When the reaction Ru(EtCp)(dmpd)* → Ru(CH3C(CH2)CHC(CH2)CH2)(EtCp)* + H* on Ru(10-15) precovered with 5.9 CO per nm² (1.69 nm² cell, dmpd: 2,4-dimethylpentadienyl) is calculated with harmonic transition-state theory on rev-vdW-DF2 (remark: this method missed its lab check on clean surfaces' barriers; any barrier to entering the layer is left out; may be too fast, as any rise to the separated fragments isn't counted), the decadic logarithm of the reactive sticking coefficient at 300 °C in the absence of blocking by the layer is 0.0.

We ran harmonic transition-state theory on optB88-vdW//rev-vdW-DF2 on the reaction Ir(EtCp)(chd)* → Ir(chd)* + (EtCp)* on Ir(111) precovered with 5.0 O per nm² (1.61 nm² cell, chd: 1,3-cyclohexadiene) (remark: the same calculation in rev-vdW-DF2 missed its lab check on clean surfaces' barriers; any barrier to entering the layer is left out; DFT didn't follow the whole path; may be too fast, as any rise to the separated fragments isn't counted) and found that its decadic logarithm of the reactive sticking coefficient at 300 °C in the absence of blocking by the layer is -1.1.

We ran harmonic transition-state theory on r²SCAN+rVV10//rev-vdW-DF2 on the reaction chd* → cyclo[CH2CHCHCHCHCH]* + H* on Rh(111) precovered with 1.3 hfac per nm² (1.57 nm² cell, chd: 1,3-cyclohexadiene, hfac: hexafluoroacetylacetonate) (remark: the same calculation in rev-vdW-DF2 missed its lab check on clean surfaces' barriers; any barrier to entering the layer is left out; the slab's lower magnetic state isn't used; may be too fast, as any rise to the separated fragments isn't counted) and found that its decadic logarithm of the reactive sticking coefficient at 300 °C in the absence of blocking by the layer is 0.0.

When the elementary step CH₃CH₂OH* → CH₃CH₂O* + H* on O-covered Mo(110) with 10.7 preadsorbed O atoms per nm² (in-plane cell area 1.12 nm²) is calculated with harmonic transition-state theory on optB88-vdW//rev-vdW-DF2 (remark: the same calculation in rev-vdW-DF2 missed its lab check on clean surfaces' barriers; the layer has a lower arrangement that the search missed; any barrier to entering the layer is left out), the decadic logarithm of the reactive sticking coefficient at 300 °C in the absence of blocking by the layer is 0.0.